Calculated properties

crystal	space group	case	functional	principal ¹³C hyperfine value (smallest in size) [MHz]	principal ¹³C hyperfine value (middle in size) [MHz]	principal ¹³C hyperfine value (largest in size) [MHz]	core-polarization part of the isotropic ¹³C hyperfine coupling [MHz]
silicon (Si)	-	point defect C_i, charge +1, spin 1/2, about C2v symmetry, nucleus: C with 3 Si at 1.77 to 1.85 Å, part of the defect and with the most spin	HSE06	9.38	9.41	161	-60.1
4H-silicon carbide	P6_3mc, #186	As_Si–O_C, 4H polytype, charge +2, spin 1/2, on the hexagonal site of C and the quasi-cubic site of Si, about Cs symmetry, nucleus: C with 3 Si at 1.89 to 1.91 Å and 1 As at 1.90 Å, 1.9 Å from the atom with the most spin, mean of 2 alike	HSE06	0.92	1.50	24.9	-7.41
cubic diamond (carbon)	-	V_C–H_i, charge -1, spin 1, about C3v symmetry, nucleus: C with 4 C at 1.49 to 1.55 Å, 1.49 Å from the atom with the most spin, mean of 3 alike	HSE06	-8.76	-10.5	-10.8	1.20
α-quartz silica	P3_221, #154	C_O–C_Si, charge +1, spin 1/2, about C1 symmetry, nucleus: C with 2 O at 1.28 Å and 1 C at 1.45 Å, part of the defect, 1.45 Å from the atom with the most spin	HSE06	0.21	-23.4	-26.5	-9.02